Simulation summary

Task: estimate the GW (G0W0 from r2SCAN) result for orthorhombic AlOF (Pmn21).
Answer: calculated band-gap energy 8.49 eV

Task: estimate the hybrid DFT (HSE06) result for tetragonal CdAl2SnAs4 (I-42m).
Answer: calculated band-gap energy 1.45 eV

Q: What does DFT (r2SCAN) give for orthorhombic La3BiO6 (Cmc21)?
A: The calculated band-gap energy is 2.45 eV.

Q: What does DFT (r2SCAN) give for tetragonal ordered K0.5Li0.5Ge (I-42d)?
A: The calculated band-gap energy is 0.73 eV.

Q: What does r2SCAN+rVV10 give for ZrNbS3 (Cm)?
A: The calculated band-gap energy is 0.00 eV.

Task: estimate the DFT (r2SCAN) result for monoclinic Sr3ZrSe5 (P21/c).
Answer: calculated band-gap energy 1.96 eV

Q: What does r2SCAN+U give for rhombohedral BiFeO3 (R3c)?
A: The calculated band-gap energy is 2.58 eV.

Q: What does DFT (r2SCAN) give for barite-type CsClO4?
A: The calculated band-gap energy is 6.58 eV.

Task: estimate the r2SCAN+rVV10 result for monoclinic TlCd5O(OH)6F5 (Pm).
Answer: calculated band-gap energy 1.66 eV

Q: What does DFT (r2SCAN) give for monoclinic CaSiAs2S6 (P21/c)?
A: The calculated band-gap energy is 2.13 eV.

Task: estimate the r2SCAN+U result for triclinic Li10Fe6V(PO4)8 (P1).
Answer: calculated band-gap energy 2.08 eV

Q: What does r2SCAN+rVV10 give for triclinic Cd3TeO5 (P-1)?
A: The calculated band-gap energy is 0.21 eV.

Task: estimate the r2SCAN0 result for orthorhombic CsPO3 (Pma2).
Answer: calculated band-gap energy 7.97 eV

Task: estimate the DFT (r2SCAN) result for triclinic Ta2VN5 (P-1).
Answer: calculated band-gap energy 1.41 eV

Q: What does hybrid DFT (HSE06) give for orthorhombic VTe2 (Pnnm)?
A: The calculated band-gap energy is 0.83 eV.

Task: estimate the hybrid DFT (HSE06) result for monoclinic NaYbScS3 (C2/m).
Answer: calculated band-gap energy 1.33 eV